DFT results

We ran HSE06 on Sc2MnNi2 (space group C2/m) and found that its mean density of states in a window of roughly ±0.4 eV centred on EF is 0.481 states/eV per atom and its largest on-site spin moment is 4.010 μB.

When Co3PdNi (space group Cmcm) is calculated with PBEsol, the B0 is 223 GPa.